ZnGeO$_{3}$ ilmenite by MACE-MPA-0 (machine-learned potential) → shear modulus (Hill average) 46.92 GPa, Young's modulus (Hill average) 128.3 GPa, elastic constant C11 316.7 GPa, elastic constant C12 141.5 GPa, elastic constant C13 82.21 GPa, elastic constant C33 239.0 GPa
CsMnF$_{3}$ (Pm-3m), constrained to the RbMnF$_{3}$ lattice by PET-OMat-S (machine-learned potential) → shear modulus (Hill average) 34.14 GPa, Young's modulus (Hill average) 89.17 GPa, Poisson's ratio (Hill average) 0.306, longitudinal speed of sound in a polycrystal 4.906 km/s, transverse speed of sound in a polycrystal 2.595 km/s, elastic Debye temperature 342.4 K
zinc-blende GaSb (F-43m) by DFT-LDA → shear modulus (Hill average) 34.52 GPa, Young's modulus (Hill average) 85.82 GPa, energy relative to the wurtzite structure -12.93 meV/atom; vs measured: shear modulus = 34 GPa (polycrystal, 298 K), Young's modulus = 76 GPa (sphalerite)
SrCo$_{2}$ZrO$_{6}$ (P4/mmm) by SevenNet-0 (machine-learned potential) → shear modulus (Hill average) 61.90 GPa, Young's modulus (Hill average) 163.0 GPa, elastic constant C11 241.3 GPa, elastic constant C12 73.41 GPa, elastic constant C13 113.6 GPa, elastic constant C33 261.4 GPa
Pd4In5Ga3 (P-43m) by MACE-MPA-0 (machine-learned potential) → shear modulus (Hill average) 16.58 GPa, Young's modulus (Hill average) 46.15 GPa, elastic constant C11 89.61 GPa, elastic constant C12 61.53 GPa, elastic constant C44 18.54 GPa, Poisson's ratio (Hill average) 0.392
MgPbO$_{3}$ (Pm-3m) by MACE-MPA-0 (machine-learned potential) → shear modulus (Hill average) 49.38 GPa, Young's modulus (Hill average) 131.1 GPa, elastic constant C11 262.0 GPa, elastic constant C12 58.90 GPa, elastic constant C44 29.07 GPa, Poisson's ratio (Hill average) 0.327
TiSiO$_{4}$ (F-43m) by WC → shear modulus (Hill average) 25.51 GPa, Young's modulus (Hill average) 71.30 GPa, elastic constant C11 138.6 GPa, elastic constant C12 104.8 GPa, elastic constant C44 33.65 GPa
HgZn$_{3}$S$_{2}$Se$_{2}$ (Cm) by MACE-MPA-0 (machine-learned potential) → shear modulus (Hill average) 22.25 GPa, Young's modulus (Hill average) 58.92 GPa, Poisson's ratio (Hill average) 0.324, longitudinal speed of sound in a polycrystal 3.954 km/s, transverse speed of sound in a polycrystal 2.018 km/s, elastic Debye temperature 235.0 K